HfZrC$_{2}$ (R-3m, no. 166), Mo on the Zr site, +1% biaxial strain in the (0001) plane (cubic {111}), 1 in 8 substituted | r²SCAN | energy of substitution 2.30 eV
Ga$_{4}$Se$_{3}$S (P3m1, no. 156), Ge on the Ga site (site 1 of 4), site fraction 1/16 | LDA (remark: doubtful: it includes the strain energy of another functional's geometry) | energy of substitution 1.67 eV
WSSe (P-3m1), Br substituting for Se, 1 in 8 | r2SCAN+D3(BJ) | energy of substitution 1.51 eV
ScBi$_{2}$FeO$_{6}$ (R3, no. 146), Al on the Fe site, site fraction 1/4 | LDA (remark: not the ground state; doubtful: it includes the strain energy of another functional's geometry) | energy of substitution -4.66 eV
B$_{2}$NP (R3m, no. 160), Si on the P site, site fraction 1/7 | PBE (remark: doubtful: it includes the strain energy of another functional's geometry) | energy of substitution 1.93 eV
Ge$_{3}$Si$_{3}$N$_{8}$ (Pm, no. 6), Se on the N site (site 6 of 8), site fraction 1/16 | MACE-MPA-0 (machine-learned potential) | energy of substitution 3.51 eV
β-gallium(II) sulfide, Ge on the Ga site, 1-in-16 doping, with -2.25% equibiaxial strain parallel to (0001) | SevenNet-0+D3(BJ) (machine-learned potential) | energy of substitution 0.49 eV
Sc$_{5}$AlN$_{6}$ (P2/m, no. 10), O on the N site (site 2 of 4), site fraction 1/12 | PBEsol | energy of substitution -2.93 eV